Simulation summary

ωB97M-V//ωB97X-D3(BJ) gives gaseous BCl2(NEtMe) (name: dichloro(ethylmethylamino)borane) (remark: not checked against measurements; the ion is at best metastable; a dipole-bound anion wouldn't show in this basis) an electron affinity (adiabatic) of -0.75 eV.